Task: estimate the r²SCAN result for an O atom (bonded to 4 In; 2.79 Å from the defect) at an O vacancy holding one H (charge +1; as H on metal; the missing O was bonded to 2 In, 1 Ga and 1 Zn; nearest metals Zn at 2.0 Å, In at 2.2 Å, In at 2.3 Å, Ga at 2.5 Å and In at 3.3 Å) in amorphous indium gallium zinc oxide with an atomic ratio of In:Ga:Zn = 1:2:1 (remark: such values missed their lab check; a learned potential made the glass).
Answer: quadrupole coupling C_Q of ¹⁷O -1.68 MHz and field-gradient asymmetry η 0.03

Task: estimate the LAK on r2SCAN geometries result for an O atom (bonded to 3 Ga; 2.50 Å from the defect) at an O vacancy holding one H (charge -1; as H on metal; the missing O was bonded to 2 In and 1 Ga; nearest metals Ga at 1.6 Å, In at 1.9 Å, In at 2.4 Å, In at 3.1 Å and Ga at 3.1 Å) in amorphous In-Ga mixed oxide with a molar In-to-Ga ratio of 2:1 (remark: such values missed their lab check; a learned potential made the glass; metals trap two of the electrons, and in HSE06 such forms are almost never as stable as charge +1).
Answer: quadrupole coupling C_Q of ¹⁷O 5.30 MHz

Q: What does HSE06 on r2SCAN geometries give for an O atom (bonded to 2 In and 1 Ga at 1.87 to 2.18 Å) in amorphous In-Ga-Zn oxide (In:Ga:Zn = 1:4:1) (defect-free, quenched sample 6) (remark: such values missed their lab check; a learned potential made the glass)?
A: The quadrupole coupling C_Q of ¹⁷O is 5.55 MHz.

Task: estimate the HSE06 on r2SCAN geometries result for an O atom (bonded to 3 Ga; 2.94 Å from the defect) at an O vacancy (charge 0; the missing O was bonded to 1 In and 2 Ga; nearest metals Ga at 1.6 Å, Ga at 2.1 Å, In at 2.2 Å, Ga at 3.0 Å and Ga at 3.3 Å) in amorphous In-Ga mixed oxide with a molar In-to-Ga ratio of 1:5 (remark: such values missed their lab check; a learned potential made the glass).
Answer: quadrupole coupling C_Q of ¹⁷O 5.35 MHz

Task: estimate the HSE06 on r2SCAN geometries result for an O atom (bonded to 1 In, 2 Ga and 1 Zn; 2.79 Å from the defect) at an O vacancy with one H 4.2 Å away (charge -1; as H on metal; the missing O was bonded to 2 In and 2 Ga; the metals nearest to the vacant site are In at 1.6 Å, Zn at 1.8 Å, Ga at 1.9 Å, Ga at 3.1 Å and Ga at 3.6 Å) in amorphous indium gallium zinc oxide with an atomic ratio of In:Ga:Zn = 2:3:1 (remark: such values missed their lab check; a learned potential made the glass; it may ionize in a larger cell; metals trap two of the electrons, and in HSE06 such forms are almost never as stable as charge +1).
Answer: quadrupole coupling C_Q of ¹⁷O -3.23 MHz

Task: estimate the r²SCAN result for an O atom (bonded to 1 Ga and 3 Zn; 3.33 Å from the defect) at an O vacancy holding one H (charge +1; as H on metal; the missing O was bonded to 1 Ga and 3 Zn; nearest metals Ga at 1.8 Å, Zn at 2.0 Å, Zn at 2.3 Å, Zn at 2.8 Å and Ga at 3.4 Å) in amorphous indium gallium zinc oxide with an atomic ratio of In:Ga:Zn = 1:3:6 (remark: such values missed their lab check; a learned potential made the glass).
Answer: quadrupole coupling C_Q of ¹⁷O -2.22 MHz and field-gradient asymmetry η 0.74

Task: estimate the HSE06 on r2SCAN geometries result for an O atom (bonded to 2 In and 2 Zn; 2.93 Å from the defect) at an O vacancy (charge 0; the missing O was bonded to 2 In and 2 Zn; nearest metals In at 1.7 Å, Zn at 1.9 Å, Zn at 2.1 Å, In at 2.9 Å and Zn at 3.2 Å) in amorphous In-Zn mixed oxide with a molar In-to-Zn ratio of 1:5 (remark: such values missed their lab check; a learned potential made the glass; it may ionize in a larger cell).
Answer: quadrupole coupling C_Q of ¹⁷O -2.71 MHz

Task: estimate the LAK on r2SCAN geometries result for an O atom (bonded to 3 In; 3.36 Å from the defect) at an O vacancy holding one H (charge +1; as H on metal; the missing O was bonded to 3 In and 1 Ga; nearest metals Ga at 1.9 Å, In at 2.3 Å, In at 2.6 Å, In at 2.7 Å and Ga at 3.6 Å) in amorphous In-Ga mixed oxide with a molar In-to-Ga ratio of 1:1 (remark: such values missed their lab check; a learned potential made the glass).
Answer: quadrupole coupling C_Q of ¹⁷O 3.99 MHz

Task: estimate the HSE06 on r2SCAN geometries result for an O atom (bonded to 2 Ga and 1 Zn; 3.84 Å from the defect) at interstitial H (charge -1; as a hydroxyl; nearest metals Zn at 2.4 Å, Zn at 2.6 Å, Ga at 2.7 Å, In at 2.7 Å and In at 3.0 Å) in amorphous indium gallium zinc oxide with an atomic ratio of In:Ga:Zn = 3:2:1 (remark: such values missed their lab check; a learned potential made the glass; metals trap two of the electrons, and in HSE06 such forms are almost never as stable as charge +1; includes a lasting rearrangement of the glass).
Answer: quadrupole coupling C_Q of ¹⁷O 6.39 MHz

Task: estimate the HSE06 on r2SCAN geometries result for an O atom (bonded to 3 In and 1 Zn; 2.92 Å from the defect) at interstitial H (charge +1; as a hydroxyl; nearest metals Zn at 2.3 Å, Zn at 2.5 Å, In at 2.8 Å, In at 2.8 Å and In at 3.0 Å) in amorphous In-Zn mixed oxide with a molar In-to-Zn ratio of 1:3 (remark: such values missed their lab check; a learned potential made the glass; includes a lasting rearrangement of the glass).
Answer: quadrupole coupling C_Q of ¹⁷O -3.37 MHz

Q: What does LAK on r2SCAN geometries give for an O atom (bonded to 2 In, 1 Ga and 1 Zn; 3.37 Å from the defect) at an O vacancy with one H 2.6 Å away (charge -1; as H on metal; the missing O was bonded to 2 In and 2 Zn; the metals nearest to the vacant site are In at 1.6 Å, In at 1.9 Å, Zn at 2.6 Å, Zn at 2.7 Å and Zn at 2.9 Å) in amorphous In-Ga-Zn oxide (In:Ga:Zn = 5:1:6) (remark: such values missed their lab check; a learned potential made the glass; it may ionize in a larger cell; metals trap two of the electrons, and in HSE06 such forms are almost never as stable as charge +1)?
A: The quadrupole coupling C_Q of ¹⁷O is 3.45 MHz.

Q: What does r²SCAN give for an O atom (bonded to 1 Ga and 3 Zn; 2.45 Å from the defect) at an O vacancy holding one H (charge +1; as H on metal; the missing O was bonded to 1 Ga and 3 Zn; nearest metals Zn at 1.8 Å, Zn at 1.8 Å, Zn at 2.2 Å, Ga at 2.7 Å and Zn at 3.3 Å) in amorphous indium gallium zinc oxide with an atomic ratio of In:Ga:Zn = 1:1:2 (remark: such values missed their lab check; a learned potential made the glass)?
A: The quadrupole coupling C_Q of ¹⁷O is -1.90 MHz and the field-gradient asymmetry η is 0.48.

Q: What does LAK on r2SCAN geometries give for an O atom (bonded to 3 In and 1 Zn; 3.44 Å from the defect) at interstitial H (charge -1; as a hydroxyl; nearest metals Zn at 2.5 Å, In at 2.7 Å, In at 2.8 Å, In at 3.0 Å and Zn at 3.1 Å) in amorphous In-Ga-Zn oxide (In:Ga:Zn = 2:1:2) (remark: such values missed their lab check; a learned potential made the glass; metals trap two of the electrons, and in HSE06 such forms are almost never as stable as charge +1; includes a lasting rearrangement of the glass)?
A: The quadrupole coupling C_Q of ¹⁷O is -2.16 MHz.

Q: What does HSE06 on r2SCAN geometries give for an O atom (bonded to 4 Zn at 1.96 to 2.06 Å) in amorphous Ga-Zn mixed oxide with a molar Ga-to-Zn ratio of 1:5 (defect-free, quenched sample 7) (remark: such values missed their lab check; a learned potential made the glass)?
A: The quadrupole coupling C_Q of ¹⁷O is 3.68 MHz.

Task: estimate the r²SCAN result for an O atom (neighbours Ga at 1.77 Å (which has 4 O), Ga at 1.85 Å (3 O), Zn at 2.20 Å (5 O); 3.14 Å from the defect) at an O vacancy (charge 0; the missing O was bonded to 2 Ga and 2 Zn; nearest metals Ga at 1.6 Å, Ga at 1.8 Å, Zn at 2.5 Å, Zn at 2.6 Å and Zn at 2.8 Å) in amorphous Ga-Zn mixed oxide with a molar Ga-to-Zn ratio of 2:1 (remark: such values missed their lab check; a learned potential made the glass).
Answer: quadrupole coupling C_Q of ¹⁷O -5.72 MHz and field-gradient asymmetry η 0.42

Task: estimate the LAK on r2SCAN geometries result for an O atom (bonded to 4 In; 3.27 Å from the defect) at an O vacancy holding one H (charge -1; as H on metal; the missing O was bonded to 4 In; nearest metals In at 1.7 Å, In at 2.3 Å, In at 2.4 Å, In at 2.7 Å and In at 3.2 Å) in amorphous In-Ga mixed oxide with a molar In-to-Ga ratio of 3:1 (remark: such values missed their lab check; a learned potential made the glass; it may ionize in a larger cell; metals trap two of the electrons, and in HSE06 such forms are almost never as stable as charge +1).
Answer: quadrupole coupling C_Q of ¹⁷O 2.37 MHz

Task: estimate the LAK on r2SCAN geometries result for an O atom (bonded to 2 Ga and 2 Zn; 2.87 Å from the defect) at interstitial H (charge +1; as a hydroxyl; nearest metals Ga at 2.4 Å, Ga at 2.5 Å, Ga at 2.9 Å, Ga at 3.0 Å and Ga at 3.0 Å) in amorphous Ga-Zn mixed oxide with a molar Ga-to-Zn ratio of 5:1 (remark: such values missed their lab check; a learned potential made the glass; the sign means little, as η is near 1).
Answer: quadrupole coupling C_Q of ¹⁷O 2.04 MHz

Task: estimate the LAK on r2SCAN geometries result for an O atom (bonded to 3 In; 1.81 Å from the defect) at interstitial H (charge -1; as a hydroxyl; nearest metals In at 2.6 Å, In at 2.7 Å, In at 2.7 Å, In at 3.0 Å and In at 3.1 Å) in amorphous In-Ga-Zn oxide (In:Ga:Zn = 4:1:1) (remark: such values missed their lab check; a learned potential made the glass; it may ionize in a larger cell; metals trap two of the electrons, and in HSE06 such forms are almost never as stable as charge +1).
Answer: quadrupole coupling C_Q of ¹⁷O 3.33 MHz

Task: estimate the HSE06 on r2SCAN geometries result for an O atom (bonded to 2 In and 1 Ga at 1.83 to 2.26 Å) in amorphous In-Ga mixed oxide with a molar In-to-Ga ratio of 1:2 (defect-free, quenched sample 5) (remark: such values missed their lab check; a learned potential made the glass).
Answer: quadrupole coupling C_Q of ¹⁷O 5.68 MHz

Q: What does LAK on r2SCAN geometries give for an O atom (bonded to 1 In and 3 Zn; 2.71 Å from the defect) at an O vacancy holding two H (charge 0; as two H on metals; the missing O was bonded to 1 In and 3 Zn; nearest metals Zn at 1.9 Å, Zn at 2.0 Å, In at 2.1 Å, Zn at 2.7 Å and Zn at 2.9 Å) in amorphous In-Zn mixed oxide with a molar In-to-Zn ratio of 1:2 (remark: such values missed their lab check; a learned potential made the glass)?
A: The quadrupole coupling C_Q of ¹⁷O is 2.41 MHz.

Task: estimate the r²SCAN result for an O atom (bonded to 3 In and 1 Ga at 2.07 to 2.18 Å) in amorphous indium gallium zinc oxide with an atomic ratio of In:Ga:Zn = 10:1:1 (defect-free, quenched sample 5) (remark: such values missed their lab check; a learned potential made the glass).
Answer: quadrupole coupling C_Q of ¹⁷O 3.07 MHz and field-gradient asymmetry η 0.44

Task: estimate the r²SCAN result for an O atom (bonded to 1 In and 3 Zn at 1.93 to 2.12 Å) in amorphous indium gallium zinc oxide with an atomic ratio of In:Ga:Zn = 1:1:4 (defect-free, quenched sample 5) (remark: such values missed their lab check; a learned potential made the glass).
Answer: quadrupole coupling C_Q of ¹⁷O 3.45 MHz and field-gradient asymmetry η 0.31

Task: estimate the LAK on r2SCAN geometries result for an O atom (bonded to 2 In and 1 Zn; 2.85 Å from the defect) at interstitial H (charge -1; as H on metal; nearest metals Zn at 1.7 Å, In at 1.9 Å, Zn at 2.8 Å, Zn at 3.0 Å and Zn at 3.4 Å) in amorphous In-Zn oxide (In:Zn = 2:1) (remark: such values missed their lab check; a learned potential made the glass; usually not the lowest form at this charge; includes a lasting rearrangement of the glass).
Answer: quadrupole coupling C_Q of ¹⁷O 4.72 MHz

Q: What does HSE06 on r2SCAN geometries give for an O atom (bonded to 1 Ga and 3 Zn at 1.86 to 2.09 Å) in amorphous Ga-Zn mixed oxide with a molar Ga-to-Zn ratio of 1:1 (defect-free, quenched sample 5) (remark: such values missed their lab check; a learned potential made the glass)?
A: The quadrupole coupling C_Q of ¹⁷O is 3.95 MHz.

Q: What does r²SCAN give for an O atom (bonded to 4 In; 3.83 Å from the defect) at interstitial H (charge +1; as a hydroxyl; nearest metals In at 2.6 Å, In at 2.6 Å, In at 2.6 Å, In at 2.8 Å and Zn at 2.8 Å) in amorphous In-Zn mixed oxide with a molar In-to-Zn ratio of 5:1 (remark: such values missed their lab check; a learned potential made the glass; includes a lasting rearrangement of the glass)?
A: The quadrupole coupling C_Q of ¹⁷O is 1.36 MHz and the field-gradient asymmetry η is 0.87.

Task: estimate the r²SCAN result for an O atom (bonded to 1 In, 2 Ga and 1 Zn; 2.47 Å from the defect) at an O vacancy with one H 2.6 Å away (charge -1; as H on metal; the missing O was bonded to 1 In, 1 Ga and 1 Zn; the metals nearest to the vacant site are In at 1.5 Å, Ga at 1.6 Å, Ga at 2.6 Å, Ga at 3.5 Å and Ga at 3.6 Å) in amorphous InGaZnO4 (remark: such values missed their lab check; a learned potential made the glass; the structure isn't a minimum in HSE06; metals trap two of the electrons, and in HSE06 such forms are almost never as stable as charge +1).
Answer: quadrupole coupling C_Q of ¹⁷O 1.81 MHz and field-gradient asymmetry η 0.85

Q: What does r²SCAN give for an O atom (bonded to 3 Zn; 3.43 Å from the defect) at interstitial H (charge -1; as a hydroxyl; nearest metals Zn at 2.3 Å, Zn at 2.4 Å, Zn at 2.4 Å, Zn at 2.7 Å and Ga at 2.9 Å) in amorphous Ga-Zn mixed oxide with a molar Ga-to-Zn ratio of 1:2 (remark: such values missed their lab check; a learned potential made the glass; it may ionize in a larger cell; metals trap two of the electrons, and in HSE06 such forms are almost never as stable as charge +1; includes a lasting rearrangement of the glass)?
A: The quadrupole coupling C_Q of ¹⁷O is 5.13 MHz and the field-gradient asymmetry η is 0.73.

Q: What does HSE06 on r2SCAN geometries give for an O atom (bonded to 1 In, 1 Ga and 2 Zn; 3.54 Å from the defect) at interstitial H (charge -1; as H on metal; nearest metals Zn at 1.6 Å, Zn at 1.7 Å, Ga at 2.5 Å, Zn at 2.5 Å and Ga at 3.0 Å) in amorphous In-Ga-Zn oxide (In:Ga:Zn = 2:1:3) (remark: such values missed their lab check; a learned potential made the glass; usually not the lowest form at this charge; the sign means little, as η is near 1)?
A: The quadrupole coupling C_Q of ¹⁷O is -2.29 MHz.

Q: What does HSE06 on r2SCAN geometries give for an O atom (bonded to 2 In and 2 Zn; 3.18 Å from the defect) at an O vacancy holding two H (charge +2; as one H on metal and a hydroxyl; the missing O was bonded to 3 In and 1 Zn; nearest metals Zn at 1.8 Å, In at 2.2 Å, In at 2.3 Å, In at 2.8 Å and In at 3.0 Å) in amorphous In-Zn mixed oxide with a molar In-to-Zn ratio of 1:1 (remark: such values missed their lab check; a learned potential made the glass)?
A: The quadrupole coupling C_Q of ¹⁷O is 4.84 MHz.

Task: estimate the LAK on r2SCAN geometries result for an O atom (bonded to 3 In and 1 Zn; 3.06 Å from the defect) at an O vacancy holding two H (charge +2; as one H on metal and a hydroxyl; the missing O was bonded to 3 In and 1 Zn; nearest metals In at 2.1 Å, In at 2.2 Å, Zn at 2.7 Å, In at 2.7 Å and Zn at 2.9 Å) in amorphous indium gallium zinc oxide with an atomic ratio of In:Ga:Zn = 3:1:1 (remark: such values missed their lab check; a learned potential made the glass).
Answer: quadrupole coupling C_Q of ¹⁷O 1.43 MHz